Calculated properties

| formula | system | functional | result |
|---|---|---|---|
| clean GaAs(110) surface under +3.0% in-plane strain | reaction AsH3(g) → AsH2* + H* (dissociative adsorption; AsH2 goes to the Ga atom and H to the As atom) at two bonded surface atoms (bare Ga and bare As), 1.44 nm² cell | r2SCAN+rVV10 | As-Ga distance at the transition state (a bond that the reaction forms) 2.48 Å; H-As distance at the transition state (a bond that the reaction forms) 1.80 Å; As-H distance at the transition state (a bond that the reaction breaks) 1.84 Å; lower bound on the transition state's imaginary frequency 837 cm-1 |
| clean (10-10) surface of GaN | reaction AsH3(g) → AsH2* + H* (dissociative adsorption; AsH2 goes to the Ga atom and H to the N atom) at two top atoms that face each other across a trough (bare Ga and bare N), 1.32 nm² cell | r2SCAN+rVV10 | As-Ga distance at the transition state (a bond that the reaction forms) 2.53 Å; H-N distance at the transition state (a bond that the reaction forms) 1.79 Å; As-H distance at the transition state (a bond that the reaction breaks) 1.56 Å; lower bound on the transition state's imaginary frequency 397 cm-1 |